Simulation summary

Crystal & Space group & System & Theory & Remark & Result \\
\hline
AuV & P21/m, monoclinic & - & r2SCAN & doubtful & density of states N(E) averaged over approximately EF ± 0.2 eV 0.770 states/eV per atom; mean Fermi velocity ⟨vF⟩ 3.257 10⁵ m/s \\
As2NaSn2 & R-3m, rhombohedral & - & revTPSS & - & density of states N(E) averaged over approximately EF ± 0.2 eV 0.317 states/eV per atom \\
AlBaCd2 & Cmcm, orthorhombic & on the lattice of BaZn2Al & BEEF-vdW & - & density of states N(E) averaged over approximately EF ± 0.2 eV 0.499 states/eV per atom \\
Nb5Au & C2/m & - & r2SCAN+SOC & - & density of states N(E) averaged over approximately EF ± 0.2 eV 0.893 states/eV per atom \\
AlFeNiTi & F-43m, cubic & - & PBEsol & - & density of states N(E) averaged over approximately EF ± 0.2 eV 0.825 states/eV per atom; mean Fermi velocity ⟨vF⟩ 2.723 10⁵ m/s; spin polarization near the Fermi level 0.30 %; modulus of rigidity (Hill average) 69.42 GPa; Hill Young's modulus EH 185.5 GPa; elastic constant C11 231.5 GPa \\
ordered Sn0.25Ge0.75 & P-4m2, tetragonal & - & SCAN & - & density of states N(E) averaged over approximately EF ± 0.2 eV 0.044 states/eV per atom \\
As2BaHf & P63/mmc, hexagonal & - & PBEsol & - & density of states N(E) averaged over approximately EF ± 0.2 eV 0.198 states/eV per atom \\
Hf2ZrCo3 & P4/mmm & - & N12 & - & density of states N(E) averaged over approximately EF ± 0.2 eV 1.092 states/eV per atom; spin polarization near the Fermi level -15.05 %; largest atomic spin magnetic moment 0.565 μ_B; E_MCA (positive: easy axis, negative: easy plane) -0.004 meV per atom; uniaxial magnetocrystalline anisotropy constant Ku (positive for easy axis) -0.046 MJ/m³; element-resolved orbital moment for the most magnetic element 0.034 μ_B \\
Rh2ScTe2Yb & P-4m2, tetragonal & -0.5% biaxial strain in the (001) plane & r2SCAN & doubtful: two programs disagree under PBEsol & density of states N(E) averaged over approximately EF ± 0.2 eV 0.529 states/eV per atom \\
BInNbTa & P-3m1, trigonal & - & LDA & - & density of states N(E) averaged over approximately EF ± 0.2 eV 0.253 states/eV per atom \\
Fe4Ga2Ni & R-3m, rhombohedral & +0.75% biaxial strain in the (0001) plane & MS-B86bl & - & density of states N(E) averaged over approximately EF ± 0.2 eV 0.520 states/eV per atom; spin polarization near the Fermi level -4.66 %; largest atomic spin magnetic moment 2.367 μ_B \\
VNbCo6 & P-6m2 & - & r2SCAN-L & - & density of states N(E) averaged over approximately EF ± 0.2 eV 0.857 states/eV per atom \\
Au4BiIn2Sb & Fmmm, orthorhombic & - & HSE06 & doubtful & density of states N(E) averaged over approximately EF ± 0.2 eV 0.294 states/eV per atom \\
C2Ge2HfSi3 & P-4m2, tetragonal & - & MS2 & - & density of states N(E) averaged over approximately EF ± 0.2 eV 0.318 states/eV per atom \\
NiPt2Ru3 & C2/m, monoclinic & - & optB86b-vdW & - & density of states N(E) averaged over approximately EF ± 0.2 eV 1.246 states/eV per atom \\
Pd2SbZr & P63/mmc, hexagonal & on the lattice of ZrNi2Sb & HSE12 & - & density of states N(E) averaged over approximately EF ± 0.2 eV 0.357 states/eV per atom \\
TaRhAu & I4mm & - & HSE06 & - & density of states N(E) averaged over approximately EF ± 0.2 eV 0.411 states/eV per atom; mean Fermi velocity ⟨vF⟩ 4.759 10⁵ m/s \\
RuTi3 & P4/mmm, tetragonal & - & WC & - & density of states N(E) averaged over approximately EF ± 0.2 eV 1.283 states/eV per atom; mean Fermi velocity ⟨vF⟩ 2.721 10⁵ m/s \\
NiRhPdGa & F-43m & -2% biaxial strain in the (001) plane & PBEsol & - & density of states N(E) averaged over approximately EF ± 0.2 eV 1.149 states/eV per atom; mean Fermi velocity ⟨vF⟩ 1.726 10⁵ m/s; spin polarization near the Fermi level -60.59 %; largest atomic spin magnetic moment 0.540 μ_B; E_MCA (positive: easy axis, negative: easy plane) 0.020 meV per atom; uniaxial magnetocrystalline anisotropy constant Ku (positive for easy axis) 0.243 MJ/m³ \\
Cd4Cu3 & I4/mmm, tetragonal & - & r2SCAN & - & density of states N(E) averaged over approximately EF ± 0.2 eV 0.251 states/eV per atom \\
Al2MoTi3 & P-3m1, trigonal & +0.75% uniaxial strain along [0001] & r2SCAN+rVV10 & doubtful: the average over energy may be far from the value at the Fermi level itself, and can even change the other way & density of states N(E) averaged over approximately EF ± 0.2 eV 0.404 states/eV per atom \\
Al3Ta2 & I4/mmm, tetragonal & - & OFR2 & - & density of states N(E) averaged over approximately EF ± 0.2 eV 0.779 states/eV per atom \\
CuPdSn4 & P4/mmm, tetragonal & -0.75% uniaxial strain along [001] & r2SCAN & - & density of states N(E) averaged over approximately EF ± 0.2 eV 0.317 states/eV per atom; energy relative to the unstrained structure 0.307 meV per atom; axial stress under uniaxial loading (tensile positive) -0.546 GPa \\
CGeY3 & Pm-3m, cubic & on the lattice of Y3SnC & LDA & - & density of states N(E) averaged over approximately EF ± 0.2 eV 0.463 states/eV per atom \\
Ag2Gd2In & P4/mbm, tetragonal & on the lattice of Gd2Ni2In & r2SCAN & - & density of states N(E) averaged over approximately EF ± 0.2 eV 0.535 states/eV per atom; spin polarization near the Fermi level 0.60 %; largest atomic spin magnetic moment 7.186 μ_B \\
Mg4SrY3 & P4/mmm, tetragonal & - & PBEsol+U & - & density of states N(E) averaged over approximately EF ± 0.2 eV 1.219 states/eV per atom \\
AlB2-type ZrB2 & P6/mmm & +1% uniaxial strain along [0001] & HSE06 & - & density of states N(E) averaged over approximately EF ± 0.2 eV 0.081 states/eV per atom; energy relative to the unstrained structure 1.357 meV per atom; axial stress under uniaxial loading (tensile positive) 4.255 GPa \\
Mo4ZrN4 & I4/m & - & AM05 & - & density of states N(E) averaged over approximately EF ± 0.2 eV 0.459 states/eV per atom \\
Pt4Ta3 & I4/mmm, tetragonal & - & rSCAN & - & density of states N(E) averaged over approximately EF ± 0.2 eV 0.453 states/eV per atom \\
ZrCu3S4 & P-43m & -0.5% biaxial strain in the (001) plane & PBEsol & - & density of states N(E) averaged over approximately EF ± 0.2 eV 0.949 states/eV per atom; energy relative to the unstrained structure 0.514 meV per atom; average in-plane stress (σxx + σyy)/2 (tensile > 0) -0.491 GPa \\
LaCoGe3 & I4mm & +2% biaxial strain in the (001) plane & LDA & - & density of states N(E) averaged over approximately EF ± 0.2 eV 0.405 states/eV per atom; energy relative to the unstrained structure 9.363 meV per atom; average in-plane stress (σxx + σyy)/2 (tensile > 0) 4.074 GPa \\
Mo3Nb2Ru3 & Cmmm, orthorhombic & - & PBEsol & - & density of states N(E) averaged over approximately EF ± 0.2 eV 0.892 states/eV per atom \\